[r2SCAN] Y2Pd5Zn2In (space group P4/mbm): main component Vzz of the EFG tensor at Y = -3.61 ×10²¹ V/m², electric field gradient asymmetry η at the yttrium nucleus = 0.95, main component Vzz of the EFG tensor at Zn = -4.65 ×10²¹ V/m², electric field gradient asymmetry η at the zinc nucleus = 0.00, modulus of the zinc nuclear quadrupole coupling e²Qq/h = 13.7 MHz, highest Zn NQR frequency = 4.12 MHz
[r2SCAN] SrMgPdGa2 (space group Imm2): ρ × λ (worst axis) = 15.2 ×10⁻¹⁶ Ω m²
[r²SCAN+U] Li2AgPuCl8 (space group P-1): main component Vzz of the EFG tensor at Li = 0.072 ×10²¹ V/m², electric field gradient asymmetry η at the lithium nucleus = 0.11, modulus of the lithium nuclear quadrupole coupling e²Qq/h = 0.070 MHz, highest Li NQR frequency = 0.035 MHz, main component Vzz of the EFG tensor at Ag = -4.97 ×10²¹ V/m², electric field gradient asymmetry η at the silver nucleus = 0.25
[r2SCAN] FeYbON (space group Pca21): theoretical band-gap energy = 0.00 eV
[r2SCAN] Zr3AgC (space group Cmcm): first-neighbor distance r(Zr–C) = 2.29 Å, first-neighbor distance r(Zr–Ag) = 2.91 Å
[r2SCAN] Ru4MnVSi2 (space group R-3m): stiffness coefficient c11 = 436 GPa, stiffness coefficient c12 = 177 GPa, stiffness coefficient c13 = 177 GPa, stiffness coefficient c33 = 425 GPa, stiffness coefficient c44 = 124 GPa, stiffness coefficient c14 = -4.3 GPa
[r2SCAN] K5Pb24 (space group I-43m) (remark: metallic, and in good metals electrons carry most of the heat): K/μ = 3.78, vl = 2.20 km/s, transverse wave speed cT = 0.97 km/s, mean sound velocity vm = 1.10 km/s, θD = 102 K, minimal lattice thermal conductivity (k_min) = 0.22 W/mK
[r2SCAN] Ti8RhPd3 (space group P4/mmm): ρ × λ (worst axis) = 29.3 ×10⁻¹⁶ Ω m²
[r²SCAN+rVV10] C6H4AgN3O3 (space group P21/c): effective mass of electrons = 12.00 mₑ
[r2SCAN] CuPd3Ge2 (space group Ibam): CIE L* = 78, color coordinate a* = 4, CIELAB yellow-blue coordinate b* = 4, CIELAB chroma = 6
[r²SCAN shifted to the HSE06 gap] Li2Ba2PuO6 (space group R-3m): refractive index in the long-wavelength limit = 1.97, electronic contribution to the dielectric constant = 3.90, real refractive index (589 nm) = 2.03, optical anisotropy Δn in the long-wavelength limit = 0.046, birefringence at 589 nm = 0.037, E_onset (direct absorption, α = 1/μm) = 2.80 eV
[r2SCAN] AlZn3La4 (space group R-3m): volume-normalised absorption cross-section of a small spherical particle in water over 400–700 nm = 17 μm²/μm³, volume-normalised absorption cross-section of a small spherical particle in water over 700–1350 nm = 4.4 μm²/μm³
[r2SCAN] Cm(CN2)Cl (space group P21/m): net magnetic moment = 0.00 μB per formula unit
[r²SCAN+rVV10] KHSO5·H2O (space group C2/c): K/μ = 2.11, vl = 4.30 km/s, transverse wave speed cT = 2.32 km/s, mean sound velocity vm = 2.59 km/s, θD = 342 K, minimal lattice thermal conductivity (k_min) = 0.98 W/mK
[r2SCAN] AgPdSr2N (space group P4/mmm): main component Vzz of the EFG tensor at Sr = -13.6 ×10²¹ V/m², electric field gradient asymmetry η at the strontium nucleus = 0.13, modulus of the strontium nuclear quadrupole coupling e²Qq/h = 101 MHz, highest Sr NQR frequency = 16.7 MHz, main component Vzz of the EFG tensor at Ag = -4.17 ×10²¹ V/m², electric field gradient asymmetry η at the silver nucleus = 0.00
[r2SCAN] IrFeLaSi2 (space group I-4m2): DOS(EF) (with SOC) = 0.60 per eV per atom, E_coh (SOC) = 5.62 eV/atom